Relaxed structures from a DFT study of interstitial C near the interface of amorphous Al2O3 on amorphous InGa3Zn2O8

They can include metastable forms and reference structures, such as a clean host or a free molecule. Learned potentials proposed many of the starting structures, and made any amorphous part.

A periodic cell (Al52CGa30In10O158Zn20), relaxed in r2SCAN:
271
Lattice="11 0 0 0 11 0 0 0 25.3497" pbc="T T T"
O 7.933 9.485 0.06
O 0.364 10.033 0.229
In 2.401 3.902 0.364
Zn 7.398 0.238 0.698
Zn 3.582 0.74 0.68
O 5.645 7.145 0.682
Ga 5.484 5.157 0.911
Ga 3.549 7.388 0.943
Ga 9.648 9.237 0.888
O 5.766 3.123 1.1
O 3.65 5.475 1.071
C 8.062 7.008 1.187
O 1.67 7.92 1.2
O 8.437 5.991 1.532
In 0.295 6.402 1.525
O 8.916 3.529 1.557
O 0.19 1.151 1.652
O 2.96 2.348 1.658
Zn 10.775 3.024 1.689
O 3.36 10.146 1.688
Zn 1.488 9.88 1.865
O 8.938 10.619 2.114
O 6.172 0.327 2.184
O 10.013 7.971 2.304
O 0.74 4.522 2.405
Ga 5.958 2.086 2.594
O 4.045 7.831 2.723
O 6.006 5.389 2.759
Ga 10.253 0.469 3.138
Zn 8.104 4.199 3.202
O 7.313 8.036 3.238
Ga 5.69 7.199 3.292
Ga 2.79 2.067 3.445
Ga 3.899 9.9 3.419
In 7.267 10.11 3.544
O 0.453 10.011 3.577
O 7.322 2.513 3.739
O 4.621 2.562 3.846
O 0.971 6.791 3.769
Zn 4.735 4.58 3.947
Ga 10.865 8.267 3.93
O 2.905 0.388 4.081
Ga 1.276 4.814 4.148
O 10.038 1.943 4.229
Zn 2.851 7.163 4.233
O 5.415 9.805 4.439
Zn 8.402 7.128 4.503
O 1.771 2.975 4.626
O 3.088 5.274 4.675
O 8.512 5.296 4.658
O 8.708 10.779 4.907
O 2.947 8.938 4.955
Ga 8.311 1.653 5.087
O 5.185 7.212 5.118
Zn 1.679 10.46 5.167
O 9.856 8.015 5.458
Ga 5.35 2.438 5.602
O 5.829 4.221 5.655
O 6.611 1.16 5.936
Zn 10.698 2.888 5.856
O 0.489 4.718 5.851
Ga 4.583 8.839 5.959
Zn 4.752 5.87 6.382
O 8.748 2.825 6.512
In 2.38 3.849 6.65
In 7.7 4.822 6.582
Zn 10.743 6.29 6.729
In 9.188 9.704 6.72
O 0.547 10.252 6.663
O 3.957 2.391 6.794
O 4.484 10.459 6.966
O 7.12 9.227 7.164
Ga 6.27 10.846 7.225
O 1.392 7.049 7.396
O 0.899 2.428 7.478
O 9.179 5.813 7.612
O 6.243 6.094 7.64
Zn 1.489 0.562 7.809
O 3.652 5.092 7.778
O 4.198 8.07 7.76
Ga 0.892 8.723 7.78
O 8.998 0.263 8.167
O 10.134 8.716 8.394
Ga 4.465 1.918 8.5
In 8.066 2.149 8.496
O 6.148 1.126 8.626
Zn 2.919 6.731 8.717
Ga 3.859 9.813 8.677
O 7.126 4.015 8.78
In 6.203 7.88 8.77
Ga 5.399 4.865 8.912
O 2.013 9.585 8.894
O 3.167 0.745 8.957
Ga 0.36 2.739 9.266
Zn 8.835 5.1 9.355
O 9.621 3.222 9.568
O 4.567 3.3 9.709
O 5.451 9.68 9.665
O 0.266 0.91 9.841
O 1.646 3.962 9.806
Ga 9.512 7.888 9.892
Ga 9.615 10.959 9.904
O 4.855 6.326 9.968
O 7.779 7.337 10
Zn 1.932 0.072 10.42
O 10.052 6.239 10.49
Zn 6.291 0.199 10.554
O 8.175 0.995 10.61
O 2.104 6.981 10.595
Ga 3.111 3.357 10.833
O 9.842 9.443 10.993
In 0.806 5.425 11.169
O 3.014 9.819 11.343
O 2.489 1.789 11.582
In 9.134 2.573 11.691
Zn 7.892 6.32 11.746
Ga 4.469 6.38 11.772
Ga 2.216 8.308 11.905
O 5.33 1.021 12.05
O 0.002 3.523 11.978
O 3.523 4.706 12.046
O 8.197 4.442 12.146
O 6.112 6.88 12.432
Zn 3.687 0.18 12.545
Ga 1.08 1.574 12.812
Ga 9.882 9.08 12.849
O 10.296 1.088 12.852
O 3.512 7.472 12.983
O 8.532 7.815 13.006
O 0.665 8.332 13.024
O 0.662 5.636 13.296
Ga 6.188 1.858 13.398
O 1.961 0.076 13.509
Ga 6.764 8.233 13.54
O 8.03 2.118 13.657
O 5.982 3.668 13.682
Al 0.068 4.055 13.686
Zn 4.105 4.135 13.758
Al 7.82 4.077 13.839
O 6.59 10.027 13.776
O 1.286 2.856 14.094
Al 0.738 7.051 14.283
O 9.73 10.013 14.435
Ga 9.46 0.933 14.599
O 9.564 4.042 14.601
O 7.513 5.583 14.808
Al 3.769 7.498 14.819
O 4.228 5.698 15.02
O 5.532 1.35 15.115
O 5.799 7.605 15.095
O 3.392 9.305 15.082
Al 2.018 10.468 15.135
O 2.121 6.791 15.285
O 10.371 7.268 15.338
Al 6.503 10.839 15.306
O 3.312 3.423 15.505
Al 5.896 5.778 15.629
Al 8.811 6.476 15.714
O 8.096 0.352 15.92
O 10.566 1.9 15.918
Al 1.475 2.505 15.854
Al 2.586 5.123 15.882
Al 9.981 8.982 15.93
O 2.314 0.947 16.042
O 0.704 9.647 16.048
O 8.306 8.197 16.087
Al 4.822 2.689 16.155
O 0.881 4.279 16.154
Al 9.887 3.577 16.399
O 5.855 4.113 16.492
O 5.781 9.806 16.515
Al 6.629 8.208 16.721
Al 4.111 9.373 16.717
O 8.169 2.866 16.933
O 9.057 5.186 16.939
O 4.123 7.659 16.993
O 6.743 6.361 17.186
Al 7.392 4.411 17.351
Al 8.061 1.211 17.472
O 4.379 1.923 17.645
O 2.723 5.314 17.623
O 2.953 10.184 17.646
O 1.627 2.523 17.812
Al 1.2 9.608 17.778
Al 2.752 1.009 17.909
Al 2.963 6.991 18.129
O 10.279 9.1 18.135
O 10.377 3.46 18.246
Al 1.261 4.348 18.215
O 1.487 7.943 18.239
O 6.63 0.615 18.33
O 6.959 8.541 18.445
O 9.447 0.816 18.499
O 0.977 0.199 18.594
Al 0.013 1.805 18.559
O 0.203 5.726 18.613
Al 7.351 6.843 18.912
Al 9.56 5.046 18.989
Al 10.845 7.428 18.979
O 7.615 4.729 19.085
O 9.082 6.849 19.13
Al 5.202 1.526 19.181
Al 6.483 10.056 19.354
Al 9.558 10.246 19.35
O 4.839 9.335 19.628
O 3.478 0.904 19.663
O 3.582 6.822 19.75
O 1.962 4.258 20.01
O 6.062 6.42 20.05
O 6.029 2.876 20.106
O 8.056 10.062 20.228
O 0.55 1.894 20.28
Al 1.104 0.147 20.469
Al 6.219 4.678 20.455
O 5.776 0.423 20.611
Al 5.012 7.809 20.601
O 2.2 9.715 20.573
Al 3.044 5.485 20.734
O 0.284 7.471 20.704
Al 3.88 10.431 20.669
O 9.849 4.714 20.763
O 10.547 10.331 20.775
Al 1.425 3.055 21.21
O 4.47 4.595 21.313
Al 6.583 1.775 21.446
Al 1.856 8.135 21.528
Al 0.224 5.796 21.564
O 6.369 8.502 21.605
O 8.291 2.204 21.911
O 1.986 6.267 21.892
O 3.732 8.229 21.863
Al 7.728 9.481 21.87
Al 8.842 3.962 22.006
O 7.263 4.809 21.968
O 2.824 2.432 22.156
O 1.149 0.374 22.269
O 0.649 4.049 22.403
O 4.014 10.902 22.496
Al 4.206 3.426 22.607
Al 10.767 10.17 22.575
O 9.242 9.033 22.692
O 7.172 0.003 22.838
O 5.692 2.458 22.831
Al 2.605 0.862 23.016
O 10.26 6.063 23.027
O 0.941 8.824 23.036
Al 8.49 1.171 23.383
Al 6.709 5.761 23.368
O 5.117 6.327 23.375
Al 4.35 7.858 23.443
Al 5.461 10.694 23.521
Al 9.478 7.497 23.577
O 10.052 0.488 23.811
O 9.26 3.837 23.779
Al 10.991 4.364 23.993
O 7.761 7.079 23.956
O 5.527 9.056 24.152
O 4.043 3.471 24.375
O 3.015 8.01 24.581
O 2.159 0.791 24.684
Al 5.612 2.531 24.707
O 7.612 1.845 24.808
O 6.706 4.608 24.783
Al 1.197 8.458 24.785
O 5.192 0.792 24.882
O 0.441 2.833 25.023
O 0.924 5.356 25.136
O 10.385 7.802 25.071
Al 6.789 8.161 25.077
Al 0.424 0.941 25.165
Ga 8.202 3.58 25.281

A periodic cell (Al52CGa30In10O158Zn20), relaxed in r2SCAN:
271
Lattice="11 0 0 0 11 0 0 0 25.3497" pbc="T T T"
O 7.847 9.371 0.22
O 0.308 9.966 0.277
In 2.543 3.943 0.397
Zn 7.361 0.266 0.612
Zn 3.639 0.732 0.655
O 5.621 7.22 0.727
C 9.029 5.387 0.854
Ga 9.575 9.144 0.948
Ga 5.666 5.275 1.013
Ga 3.488 7.344 0.978
O 3.76 5.481 1.11
O 5.84 3.239 1.196
O 1.545 7.772 1.201
In 0.096 6.211 1.32
O 8.03 5.906 1.416
O 9.028 3.019 1.647
Zn 10.966 2.961 1.638
O 0.358 1.065 1.722
O 3.035 2.334 1.662
O 3.317 10.17 1.715
Zn 1.467 9.793 1.871
O 8.948 10.612 2.133
O 6.218 0.404 2.187
O 0.951 4.452 2.344
O 9.841 7.883 2.405
Ga 6.015 2.153 2.624
O 3.91 7.875 2.773
O 5.906 5.544 2.899
Ga 10.277 0.457 3.098
O 7.176 8.124 3.233
Zn 8.64 3.734 3.337
Zn 8.412 6.708 3.261
Ga 2.801 2.058 3.435
Ga 5.577 7.317 3.357
Ga 3.835 9.915 3.446
In 7.241 10.133 3.508
O 0.396 9.927 3.578
O 7.271 2.466 3.948
O 4.632 2.571 3.884
Zn 4.7 4.589 3.946
O 0.948 6.745 3.854
Ga 10.792 8.177 3.973
O 2.841 0.395 4.114
Ga 1.286 4.828 4.114
O 9.999 1.893 4.276
Zn 2.794 7.181 4.326
O 8.717 5.255 4.43
O 5.365 9.878 4.453
O 1.767 2.962 4.622
O 3.083 5.256 4.76
O 2.892 8.97 5.041
O 8.63 10.72 4.97
Zn 1.58 10.447 5.138
Ga 8.314 1.558 5.228
O 5.067 7.29 5.181
Ga 5.457 2.474 5.59
O 10.032 8.031 5.618
O 5.882 4.276 5.669
O 0.51 4.716 5.846
Zn 10.724 2.908 5.858
Ga 4.547 8.917 5.993
O 6.648 1.196 6.147
In 7.77 4.967 6.35
Zn 4.771 5.897 6.405
O 8.775 2.881 6.517
In 2.427 3.872 6.58
Zn 10.727 6.351 6.584
In 9.12 9.597 6.704
O 0.527 10.324 6.69
O 4.03 2.445 6.776
O 4.506 10.489 7.044
O 7.087 9.199 7.244
Ga 6.293 10.836 7.381
O 0.946 2.456 7.463
O 9.192 5.792 7.535
O 1.334 7.073 7.459
O 6.278 6.078 7.645
Zn 1.507 0.581 7.803
O 3.643 5.111 7.776
O 4.179 8.091 7.823
Ga 0.85 8.764 7.755
O 8.882 0.272 8.097
Ga 4.452 1.932 8.485
In 8.037 2.207 8.481
O 10.114 8.857 8.478
O 6.128 1.163 8.729
Zn 2.878 6.739 8.705
Ga 3.844 9.814 8.732
In 6.169 7.857 8.798
O 7.118 4.025 8.932
Ga 5.417 4.86 8.917
O 1.99 9.607 8.881
O 3.147 0.775 8.956
Ga 0.358 2.75 9.231
Zn 8.791 5.129 9.284
O 9.631 3.232 9.539
O 4.525 3.315 9.69
O 5.47 9.703 9.681
O 0.241 0.9 9.755
O 1.626 3.963 9.812
Ga 9.598 10.931 9.801
Ga 9.506 7.91 9.921
O 4.867 6.316 9.976
O 7.781 7.331 9.99
Zn 1.897 0.08 10.407
O 10.059 6.239 10.411
Zn 6.306 0.229 10.587
O 8.208 0.993 10.579
O 2.098 6.964 10.601
Ga 3.089 3.356 10.83
O 9.812 9.475 10.999
In 0.774 5.421 11.168
O 2.999 9.815 11.305
O 2.46 1.775 11.554
In 9.147 2.572 11.673
Zn 7.875 6.311 11.74
Ga 4.465 6.369 11.777
Ga 2.212 8.302 11.899
O 10.992 3.536 11.986
O 3.521 4.694 12.045
O 5.317 1.026 12.06
O 8.209 4.446 12.13
O 6.109 6.885 12.425
Zn 3.688 0.157 12.533
O 10.303 1.076 12.836
Ga 1.085 1.549 12.823
Ga 9.872 9.104 12.853
O 3.516 7.482 12.97
O 8.53 7.827 12.974
O 0.653 8.334 13
O 0.649 5.646 13.284
Ga 6.189 1.861 13.406
O 1.976 0.052 13.5
Ga 6.768 8.231 13.545
O 8.035 2.111 13.622
O 5.991 3.673 13.657
Al 0.085 4.057 13.708
Zn 4.112 4.131 13.761
Al 7.829 4.084 13.824
O 6.591 10.029 13.766
O 1.313 2.848 14.067
Al 0.727 7.061 14.276
O 9.733 10.017 14.444
Ga 9.459 0.933 14.595
O 9.558 4.028 14.586
O 7.517 5.595 14.787
Al 3.774 7.503 14.82
O 4.232 5.703 15.004
O 5.531 1.35 15.11
O 5.8 7.607 15.09
O 3.413 9.308 15.078
Al 2.038 10.465 15.143
O 2.122 6.8 15.26
O 10.363 7.273 15.333
Al 6.502 10.834 15.305
O 3.321 3.427 15.494
Al 5.9 5.78 15.623
Al 8.803 6.482 15.723
Al 1.486 2.512 15.838
O 8.091 0.363 15.908
O 10.571 1.902 15.885
Al 2.58 5.133 15.865
O 2.322 0.956 16.025
Al 9.986 8.985 15.956
O 0.719 9.638 16.036
O 0.882 4.286 16.083
O 8.302 8.204 16.082
Al 4.821 2.689 16.158
Al 9.879 3.569 16.388
O 5.861 4.112 16.473
O 5.787 9.798 16.511
Al 6.634 8.204 16.735
Al 4.12 9.366 16.729
O 8.165 2.861 16.931
O 9.052 5.176 16.926
O 4.116 7.651 16.989
O 6.746 6.358 17.177
Al 7.387 4.404 17.355
Al 8.048 1.205 17.476
O 4.379 1.924 17.642
O 2.72 5.318 17.602
O 2.948 10.193 17.622
O 1.629 2.534 17.788
Al 1.206 9.61 17.774
Al 2.753 1.013 17.907
Al 2.967 6.986 18.146
O 10.275 9.105 18.101
O 10.388 3.46 18.217
Al 1.282 4.35 18.229
O 6.621 0.604 18.326
O 1.495 7.951 18.25
O 9.455 0.815 18.474
Al 0.015 1.804 18.547
O 6.952 8.527 18.458
O 0.977 0.2 18.582
O 0.215 5.731 18.573
Al 7.347 6.828 18.931
Al 9.572 5.051 18.957
Al 10.848 7.424 18.976
O 7.611 4.739 19.082
O 9.087 6.849 19.094
Al 5.201 1.523 19.186
Al 9.557 10.251 19.337
Al 6.468 10.035 19.385
O 4.804 9.324 19.602
O 3.469 0.906 19.655
O 3.585 6.804 19.765
O 2.006 4.251 19.99
O 6.018 2.867 20.11
O 6.061 6.417 20.079
O 8.061 10.096 20.214
O 0.559 1.893 20.261
Al 1.09 0.143 20.474
Al 6.213 4.664 20.483
O 5.757 0.403 20.598
Al 5.008 7.819 20.617
O 2.19 9.722 20.572
O 9.882 4.717 20.707
O 0.262 7.469 20.705
Al 3.879 10.434 20.672
Al 3.046 5.486 20.777
O 10.539 10.316 20.769
Al 1.459 3.044 21.176
Al 6.618 1.728 21.449
O 4.47 4.591 21.366
Al 1.829 8.145 21.532
Al 0.19 5.797 21.595
O 6.368 8.591 21.552
O 8.314 2.233 21.777
O 1.957 6.281 21.9
O 3.707 8.252 21.864
Al 7.722 9.57 21.88
Al 8.87 3.994 21.957
O 7.282 4.83 21.974
O 2.817 2.406 22.163
O 1.123 0.371 22.27
O 0.676 4.044 22.349
O 4.019 10.928 22.498
Al 4.223 3.363 22.619
Al 10.728 10.163 22.587
O 9.201 9.025 22.708
O 7.205 0.115 22.819
O 5.719 2.429 22.816
Al 2.585 0.834 23.023
O 10.084 5.983 22.983
O 0.914 8.816 23.045
Al 8.632 1.456 23.391
Al 6.664 5.742 23.385
O 5.12 6.436 23.38
Al 4.3 7.938 23.464
Al 5.493 10.816 23.512
O 9.369 3.475 23.65
Al 9.388 7.46 23.576
O 10.055 0.479 23.833
Al 0.076 4.116 23.975
O 7.696 7.065 24.02
O 5.497 9.15 24.118
O 4.077 3.428 24.378
O 2.983 8.051 24.635
O 2.18 0.659 24.694
Al 5.757 2.669 24.735
O 6.638 4.495 24.695
O 7.643 1.94 24.833
Al 1.14 8.424 24.8
O 5.284 0.871 24.927
O 0.494 2.688 25.032
O 1.034 5.214 24.984
O 10.323 7.793 25.046
Al 6.675 8.17 25.029
Al 0.453 0.832 25.192
Ga 8.38 3.703 25.325

A periodic cell (Al52CGa30In10O158Zn20, charge -1, net moment 1 μB), relaxed in r2SCAN:
271
Lattice="11 0 0 0 11 0 0 0 25.3497" pbc="T T T"
O 7.857 9.378 0.199
O 0.303 9.95 0.265
In 2.546 3.946 0.417
Zn 7.435 0.287 0.645
Zn 3.642 0.719 0.66
O 5.608 7.225 0.698
C 9.022 5.396 0.851
Ga 9.576 9.134 0.938
Ga 5.666 5.284 1.014
Ga 3.486 7.353 0.975
O 3.759 5.489 1.1
O 5.84 3.248 1.191
O 1.541 7.764 1.187
In 0.094 6.202 1.328
O 8.022 5.922 1.402
O 9.045 3.011 1.628
O 0.358 1.035 1.728
O 3.038 2.321 1.657
Zn 10.981 2.932 1.653
O 3.313 10.144 1.697
Zn 1.455 9.798 1.873
O 8.947 10.621 2.107
O 6.223 0.41 2.171
O 0.976 4.434 2.319
O 9.838 7.888 2.391
Ga 6.018 2.159 2.621
O 3.908 7.865 2.771
O 5.901 5.554 2.893
Ga 10.263 0.445 3.119
O 7.17 8.136 3.191
Zn 8.689 3.714 3.34
Zn 8.402 6.715 3.256
Ga 2.809 2.053 3.436
Ga 5.576 7.324 3.372
Ga 3.826 9.897 3.435
In 7.233 10.141 3.512
O 0.392 9.918 3.578
O 0.938 6.73 3.81
O 7.283 2.478 3.925
O 4.635 2.569 3.879
Zn 4.709 4.59 3.957
Ga 10.786 8.166 3.968
O 2.836 0.38 4.094
Ga 1.29 4.813 4.102
O 9.994 1.928 4.251
Zn 2.777 7.173 4.32
O 8.727 5.26 4.408
O 5.358 9.86 4.436
O 1.771 2.96 4.613
O 3.079 5.261 4.748
O 8.67 10.734 4.929
O 2.893 8.957 5.033
Zn 1.585 10.439 5.141
Ga 8.306 1.567 5.218
O 5.088 7.284 5.189
Ga 5.443 2.467 5.597
O 10.024 8.02 5.609
O 5.878 4.27 5.665
O 0.503 4.72 5.827
Zn 10.711 2.912 5.868
Ga 4.55 8.91 5.992
O 6.635 1.167 6.099
In 7.778 4.977 6.326
Zn 4.777 5.894 6.417
O 8.755 2.89 6.51
In 2.418 3.881 6.588
Zn 10.728 6.35 6.586
In 9.125 9.604 6.693
O 0.534 10.316 6.695
O 4.014 2.438 6.773
O 4.506 10.486 7.033
O 7.085 9.194 7.216
Ga 6.297 10.836 7.373
O 0.934 2.462 7.456
O 9.193 5.788 7.536
O 1.332 7.068 7.465
O 6.293 6.063 7.649
Zn 1.509 0.593 7.788
O 3.649 5.111 7.784
O 4.186 8.084 7.811
Ga 0.85 8.761 7.77
O 8.867 0.276 8.083
Ga 4.441 1.931 8.485
In 8.034 2.219 8.487
O 10.111 8.869 8.488
O 6.124 1.168 8.71
Zn 2.883 6.74 8.708
Ga 3.846 9.81 8.721
In 6.18 7.857 8.786
Ga 5.425 4.857 8.934
O 2.001 9.576 8.904
O 3.139 0.764 8.952
O 7.119 4.027 9.006
Ga 0.356 2.748 9.23
Zn 8.788 5.131 9.285
O 9.632 3.236 9.544
O 4.522 3.309 9.696
O 5.471 9.703 9.672
O 0.237 0.895 9.754
O 1.627 3.963 9.813
Ga 9.593 10.92 9.787
Ga 9.507 7.913 9.929
O 4.868 6.324 9.976
O 7.778 7.342 10.003
Zn 1.884 0.061 10.399
O 10.052 6.24 10.425
Zn 6.308 0.228 10.576
O 8.204 0.985 10.58
O 2.111 6.963 10.617
Ga 3.087 3.357 10.832
O 9.817 9.473 11.013
In 0.775 5.422 11.16
O 2.996 9.823 11.325
O 2.462 1.776 11.564
In 9.138 2.569 11.663
Zn 7.877 6.305 11.737
Ga 4.46 6.376 11.772
Ga 2.212 8.307 11.906
O 10.994 3.523 11.982
O 3.523 4.697 12.05
O 5.324 1.028 12.062
O 8.221 4.446 12.155
O 6.108 6.875 12.436
Zn 3.677 0.184 12.524
Ga 1.077 1.561 12.82
O 10.297 1.083 12.853
Ga 9.871 9.1 12.859
O 3.519 7.485 12.981
O 8.533 7.816 12.998
O 0.658 8.336 13.019
O 0.641 5.643 13.289
Ga 6.191 1.86 13.408
O 1.969 0.067 13.511
Ga 6.769 8.226 13.544
O 8.034 2.113 13.645
O 5.992 3.671 13.679
Al 0.071 4.053 13.691
Zn 4.115 4.133 13.759
Al 7.831 4.077 13.838
O 6.596 10.023 13.776
O 1.298 2.855 14.082
Al 0.729 7.056 14.281
O 9.732 10.013 14.454
Ga 9.46 0.932 14.601
O 9.565 4.032 14.604
O 7.519 5.587 14.806
Al 3.775 7.503 14.82
O 4.233 5.702 15.013
O 5.533 1.348 15.118
O 5.802 7.605 15.098
O 3.409 9.306 15.089
Al 2.036 10.468 15.143
O 2.124 6.795 15.267
O 10.371 7.269 15.348
Al 6.504 10.834 15.309
O 3.322 3.425 15.498
Al 5.9 5.779 15.628
Al 8.809 6.48 15.725
Al 1.485 2.512 15.846
O 8.092 0.36 15.918
O 10.572 1.9 15.906
Al 2.59 5.13 15.873
O 2.323 0.956 16.035
Al 9.989 8.983 15.959
O 0.72 9.641 16.043
O 0.895 4.284 16.126
O 8.306 8.199 16.094
Al 4.824 2.687 16.159
Al 9.88 3.567 16.396
O 5.857 4.113 16.485
O 5.788 9.798 16.517
Al 6.634 8.203 16.739
Al 4.12 9.367 16.733
O 8.163 2.863 16.938
O 9.052 5.178 16.936
O 4.122 7.654 17.002
O 6.742 6.357 17.187
Al 7.384 4.408 17.36
Al 8.048 1.206 17.48
O 4.382 1.926 17.647
O 2.734 5.319 17.611
O 2.953 10.194 17.633
O 1.633 2.529 17.8
Al 1.21 9.612 17.777
Al 2.756 1.015 17.912
O 10.276 9.104 18.106
O 10.387 3.46 18.221
Al 1.279 4.354 18.212
Al 2.97 6.987 18.151
O 6.622 0.604 18.328
O 1.498 7.952 18.25
O 9.455 0.817 18.478
Al 0.016 1.805 18.546
O 6.951 8.528 18.463
O 0.975 0.199 18.586
O 0.214 5.737 18.562
Al 7.346 6.828 18.935
Al 9.574 5.053 18.951
Al 10.848 7.426 18.972
O 7.61 4.743 19.087
O 9.087 6.851 19.099
Al 5.204 1.525 19.19
Al 9.559 10.252 19.338
Al 6.467 10.036 19.39
O 4.802 9.327 19.603
O 3.471 0.909 19.66
O 3.579 6.809 19.774
O 1.995 4.258 19.991
O 6.023 2.868 20.11
O 6.058 6.419 20.081
O 8.063 10.103 20.213
O 0.555 1.892 20.263
Al 1.088 0.145 20.476
Al 6.216 4.664 20.486
O 5.761 0.407 20.599
Al 5.007 7.822 20.62
O 2.188 9.725 20.569
O 9.893 4.71 20.692
O 0.267 7.471 20.698
Al 3.878 10.435 20.675
Al 3.041 5.486 20.779
O 10.539 10.317 20.771
Al 1.453 3.048 21.174
O 4.464 4.587 21.358
Al 6.628 1.733 21.455
Al 1.828 8.147 21.529
O 6.37 8.601 21.541
Al 0.182 5.8 21.589
O 8.318 2.26 21.785
O 1.951 6.28 21.905
O 3.704 8.264 21.862
Al 7.719 9.585 21.88
Al 8.888 4.035 21.975
O 7.284 4.842 21.974
O 2.808 2.411 22.167
O 1.122 0.371 22.271
O 0.664 4.041 22.352
O 4.02 10.934 22.493
Al 4.218 3.366 22.619
Al 10.726 10.165 22.589
O 9.196 9.034 22.704
O 7.202 0.132 22.809
O 5.716 2.439 22.812
O 10.02 5.985 22.927
Al 2.584 0.834 23.027
O 0.91 8.815 23.038
O 5.112 6.439 23.343
Al 8.642 1.479 23.393
Al 6.656 5.75 23.383
Al 4.3 7.944 23.462
Al 5.492 10.831 23.514
Al 9.371 7.463 23.563
O 9.381 3.468 23.664
O 10.053 0.481 23.831
Al 0.099 4.058 23.99
O 7.681 7.077 24.014
O 5.496 9.16 24.107
O 4.07 3.439 24.375
O 2.979 8.05 24.624
O 2.182 0.631 24.693
Al 5.749 2.675 24.736
O 6.633 4.502 24.687
O 7.641 1.945 24.831
Al 1.136 8.414 24.794
O 5.264 0.888 24.916
O 0.514 2.654 25.037
O 1.02 5.196 24.976
O 10.322 7.777 25.025
Al 6.673 8.186 25.028
Al 0.458 0.808 25.2
Ga 8.377 3.71 25.331
